First-principles data

compound, space group, case, theory, remark, result
orthorhombic NbS8VW2, "Pmm2, No. 25", -, r2SCAN+rVV10, -, mean density of states in a window of roughly ±0.4 eV centred on EF 0.176 states/eV per atom; near-EF spin polarization -32.46 %; maximum local spin moment 1.165 μB
tetragonal CoFe2Pd, "P4/mmm, No. 123", -, r2SCAN meta-GGA, -, mean density of states in a window of roughly ±0.4 eV centred on EF 0.544 states/eV per atom; near-EF spin polarization -56.39 %; maximum local spin moment 3.179 μB
rock-salt ZrN, Fm-3m, "neutral N vacancy, 32-atom cell", optB86b-vdW, -, mean density of states in a window of roughly ±0.4 eV centred on EF 0.364 states/eV per atom
tetragonal CHf, "I4/mmm, No. 139", under +1% of biaxial strain in the (001) plane, DFT (PBE), -, mean density of states in a window of roughly ±0.4 eV centred on EF 0.132 states/eV per atom
trigonal CCr4Mo4N7, "P3m1, No. 156", -, rev-vdW-DF2, doubtful, mean density of states in a window of roughly ±0.4 eV centred on EF 0.586 states/eV per atom
orthorhombic NbSi8TaTi6, "Fmmm, No. 69", -, r2SCAN meta-GGA, -, mean density of states in a window of roughly ±0.4 eV centred on EF 0.541 states/eV per atom
cubic Ni3RuSi8, "Pm-3m, No. 221", -, DFT (PBEsol), doubtful, mean density of states in a window of roughly ±0.4 eV centred on EF 0.237 states/eV per atom
WMoAl10, P312, "Ga substituting for Al (site 4 of 5), 1 in 30", DFT (PBE), -, mean density of states in a window of roughly ±0.4 eV centred on EF 0.199 states/eV per atom
ScS, R-3m, under +3% of biaxial strain in the (111) plane, DFT (PBE), -, mean density of states in a window of roughly ±0.4 eV centred on EF 0.554 states/eV per atom
hexagonal RuSiZr, "P-62m, No. 189", -, DFT (PBEsol), doubtful, mean density of states in a window of roughly ±0.4 eV centred on EF 0.473 states/eV per atom
tetragonal FeO6Sr2Ti, "P4/mmm, No. 123", -, DFT-LDA, -, mean density of states in a window of roughly ±0.4 eV centred on EF 0.176 states/eV per atom; near-EF spin polarization -52.24 %; maximum local spin moment 2.650 μB
tetragonal BeTa2, "I4/mcm, No. 140", "neutral Be vacancy (VBe), 24-atom cell", DFT (PBEsol), -, mean density of states in a window of roughly ±0.4 eV centred on EF 0.793 states/eV per atom